Formula  Case  Theory  Total mass-weighted distortion ΔQ (0/-1) [amu^½ Å]  ΔR$_{max}$ between charge states 0 and -1 [Å]
cubic cadmium(II) telluride  Au atom occupying a Cd lattice site, spin-polarized, total moment 1 μB at charge state 0 and 0 μB at charge state -1  DD-r2SCAN  3.97  0.09